Simulation summary

bare Ir(111), band of the antisymmetric C-H stretch of CH2 bonded to C and Ir (one mode per cell) at the reacting site after the step ZnEt* → Zn* + Et* (earlier: ZnEt2 dissociates at its bond to Et), 1.0 nm² cell / r2SCAN+rVV10 (remark: noisy force constants; the product may have lower forms) / Cartesian force constant of the bonded pair projected onto the bond axis: 29.3 eV/Å²
clean bixbyite-type In2O3(111) surface, band of the antisymmetric Mo-O stretch of O bonded to In and Mo (2 modes per cell) at the reacting site after the step MoO2Cl2 → MoO2Cl* + Cl*, cell area 1.8 nm² / r2SCAN+rVV10 (remark: other bonds also changed, which the equation doesn't show; noisy force constants; the product may have lower forms) / Cartesian force constant of the bonded pair projected onto the bond axis: 38.7 eV/Å²